Calculated properties

Within r2SCAN, orthorhombic InMnSi (Pnma) (remark: doubtful) is found to have a hole mass (harmonic mean over directions) of 1.545 m_e.

Within rVV10, monoclinic C3H6CrN2O6 (P21/m) (-2.25% (001) biaxial strain) (remark: doubtful: the cell isn't fully relaxed) is found to have a hole mass (harmonic mean over directions) of 4.610 m_e, an energy relative to the unstrained cell of 1.139 meV/atom and a mean in-plane stress, positive in tension of -0.841 GPa.

MgTl2CdF6 (P4/mmm) was studied in vdW-DF-cx (remark: doubtful), where its hole mass (harmonic mean over directions) equals 0.925 m_e.

Within PBEsol, KGaPbS4 (I-4) (on the lattice of KGaSnS4) (remark: doubtful) is found to have a hole mass (harmonic mean over directions) of 1.647 m_e.

Within r2SCAN+rVV10, cubic FeRuTiGe (F-43m) is found to have a hole mass (harmonic mean over directions) of 0.253 m_e and a median energy of the optical transitions of 2.684 eV.

Within r2SCAN+D4, monoclinic C16H6Cl2N4 (P21/c) is found to have a hole mass (harmonic mean over directions) of 3.297 m_e.

Within rVV10, triclinic C10H9IN2O (P-1) is found to have a hole mass (harmonic mean over directions) of 2.722 m_e, a shear modulus (Hill average) of 5.54 GPa, a Young's modulus (Hill average) of 14.58 GPa and a Poisson's ratio (Hill average) of 0.317.

Within mTASK, monoclinic WMg3N4 (C2/m) is found to have a hole mass (harmonic mean over directions) of 0.828 m_e.

monoclinic In4S4TeSe (Cm) was studied in r2SCAN+D3(BJ) (remark: doubtful), where its hole mass (harmonic mean over directions) equals 0.351 m_e.

C4H8N10S8 (P-1) was studied in r2SCAN+D4 (remark: doubtful), where its hole mass (harmonic mean over directions) equals 2.380 m_e.

Within mBJ, orthorhombic ordered Al0.625Ga0.375N (C222) (-1.5% axial strain in the [100] direction) (remark: doubtful) is found to have a hole mass (harmonic mean over directions) of 0.609 m_e.

Within PBEsol, monoclinic ordered RbI1.5Br0.5 (C2/m) (fixed K2I3Br cell) (remark: doubtful) is found to have a hole mass (harmonic mean over directions) of 1.468 m_e.

Cd4Zn3S6Se (R3m) was studied in WC, where its hole mass (harmonic mean over directions) equals 0.408 m_e.

Within r2SCAN+D3(BJ), monoclinic C2H4Sb4 (Cc) (remark: doubtful) is found to have a hole mass (harmonic mean over directions) of 0.932 m_e.

hexagonal ScKTe2 (P63/mmc) was studied in PBEsol, where its hole mass (harmonic mean over directions) equals 0.296 m_e, its shear modulus (Hill average) equals 19.26 GPa, its Young's modulus (Hill average) equals 48.32 GPa, its elastic constant C11 equals 58.62 GPa and its elastic constant C12 equals 21.18 GPa.

orthorhombic Ge2Sn2Se3Te (Amm2) was studied in r2SCAN+rVV10, where its hole mass (harmonic mean over directions) equals 0.144 m_e.

Within GLLB-SC, Ba2BiTaO6 (C2/m) (remark: doubtful) is found to have a hole mass (harmonic mean over directions) of 0.465 m_e.

chalcopyrite-type CuPN2 (+0.8% (100) biaxial strain) was studied in HSE06 (remark: doubtful), where its hole mass (harmonic mean over directions) equals 1.584 m_e.

triclinic C6H8N10O10 (P-1) (-0.5% (001) biaxial strain) was studied in r2SCAN+D3(BJ) (remark: doubtful), where its hole mass (harmonic mean over directions) equals 2.602 m_e.

Within r2SCAN, rock-salt ZnO (Fm-3m) (remark: doubtful) is found to have a hole mass (harmonic mean over directions) of 0.779 m_e. In the lab, ZnO (wurtzite, P63mc) shows a hole mass of 0.59 m_e (single value).

KTaO3 (Pm-3m) was studied in r2SCAN (remark: doubtful), where its hole mass (harmonic mean over directions) equals 1.476 m_e.

Mg2AgAlTe4 (I-42m) (-1.5% biaxial strain in the (100) plane, other dimensions held) was studied in PBEsol, where its hole mass (harmonic mean over directions) equals 0.376 m_e, its energy relative to the unstrained cell equals 4.155 meV/atom and its mean in-plane stress, positive in tension equals -1.438 GPa.

Within r2SCAN, Tl2LiAgBr2Cl2 (Pmm2) is found to have a hole mass (harmonic mean over directions) of 0.752 m_e and a median energy of the optical transitions of 6.692 eV.

Within LDA, monoclinic C31H19N3 (Cc) (pressure: 1.5 GPa) is found to have a hole mass (harmonic mean over directions) of 2.695 m_e.